- cadmium diphosphide (Pna2₁), biaxially strained by +2% in the (100) plane: r²SCAN hole mass (harmonic mean over directions) 0.545 m_e, energy relative to the unstrained cell 5.182 meV/atom, mean in-plane stress, positive in tension 1.868 GPa
- MgTe (P42/mnm), +0.5% uniaxial strain along [100]: r²SCAN median energy of the optical transitions 5.651 eV, energy relative to the unstrained cell -0.040 meV/atom, uniaxial stress, positive in tension 0.017 GPa
- tantalum diselenide (R3̄m), biaxially strained by -1.6% in the (0001) plane: optB88-vdW density of states within about 0.2 eV of the Fermi level 0.534 states/eV per atom, mean Fermi velocity 5.119 10⁵ m/s
- Re2Ti2S3Te5 (P3m1): r2SCAN+rVV10 density of states within about 0.4 eV of the Fermi level 0.617 states/eV per atom
- NaN3 (R-3m): PBEsol lowest optical phonon at the zone centre (negative if imaginary) 126.8 cm⁻¹, mean electronic relative permittivity 2.346, long-wavelength refractive index (mean over directions) 1.532, birefringence (extraordinary less ordinary index) 0.430 [experiment: electronic permittivity 2.2, refractive index 1.38 (in the basal plane), size of the birefringence 0.36 (at 589 nm)]
- KO₆PbTa₂ (Fm3̄m), under uniaxial strain of -2% in the [110] direction: SevenNet-0 (machine-learned potential) energy relative to the unstrained cell 3.201 meV/atom, uniaxial stress, positive in tension -3.830 GPa
- B₂GaNP₂ (P3m1), keeping the GaB₂NAs₂ lattice: SevenNet-0 (machine-learned potential) bulk modulus 55 GPa
- Mo₃S₂Te₆Ti (P3m1), at p = 3 GPa: r2SCAN+rVV10 lattice constant a 3.433 Å, lattice constant c 26.45 Å, density 7.167 g/cm³, mean distance to the nearest neighbour 2.622 Å, shortest distance from Te to its first shell of neighbours 2.693 Å, longest distance from Te to its first shell of neighbours 2.722 Å
- Al₆IrNiRu₄ (P4mm): LDA density of states within about 0.4 eV of the Fermi level 0.547 states/eV per atom
- Se₃Te₃TiZr₂ (P3m1): PBEsol+DMFT largest lasting moment of a d shell in the paramagnet 0.095 μB, largest instantaneous moment of a d shell 1.520 μB, mass enhancement of the quasiparticles 1.074
- Al₃Co₄Ni (P4mm): EAM (force field) (remark: doubtful: it relaxed to a cell whose proportions differ from the given one's by over 8%) shear modulus (Hill average) 71.41 GPa, Young's modulus (Hill average) 187.7 GPa, elastic constant C11 211.8 GPa, elastic constant C12 138.7 GPa, elastic constant C13 155.9 GPa, elastic constant C33 192.7 GPa
- MgPb2Hg2Te5 (Imm2): PBEsol (remark: doubtful) mean electron mass 0.40 electron masses
- Al₉NiRu₂Ti₄ (P4mm): r²SCAN density of states within about 0.4 eV of the Fermi level 0.642 states/eV per atom
- Al₃Ga₃Mn₂ (C222), biaxially strained by -2.4% in the (001) plane: PBEsol+DMFT largest lasting moment of a d shell in the paramagnet 1.683 μB, largest instantaneous moment of a d shell 2.404 μB
- epsilon-iron monosilicide (P2₁3), at p = 12 GPa: r²SCAN lattice constant a 4.340 Å, density 6.818 g/cm³, mean distance to the nearest neighbour 2.230 Å, shortest distance from Fe to its first shell of neighbours 2.230 Å, longest distance from Fe to its first shell of neighbours 2.663 Å, change in volume -4.316 % [experiment: FeSi (B20, P213) at ambient pressure: a = 4.489 Å (298 K); FeSi (P213) at ambient pressure: density 6.162 g/cm³ (X-ray)]
- CoIrNb₂Ni₈ (P4̄m2): SevenNet-l3i5 (machine-learned potential) energy of formation -0.21 eV per atom